At the SevenNet-l3i5 (machine-learned potential) level, orthorhombic Pb2ZrSnO6 (space group Pmm2) shows a frequency of the lowest Γ-point optical mode (negative values denote imaginary frequencies) of -60.70 cm-1.